Calculated properties

At the PET-OMAD-S (machine-learned potential) level, Ti3AgTe6 [R-3] shows a shear modulus (Hill average) of 21.29 GPa, a Young's modulus (Hill average) of 54.51 GPa, an elastic constant C11 of 82.75 GPa, an elastic constant C12 of 33.32 GPa, an elastic constant C13 of 30.98 GPa and an elastic constant C33 of 41.18 GPa.
At the HISS level, the (101) Zr3Ir surface [I-42m] (film 12.5 angstroms in thickness) shows a calculated band gap of 0.0 eV. Experiment gives bulk Zr3Ir (I-42m) a band gap of 0 eV (a metal, no gap).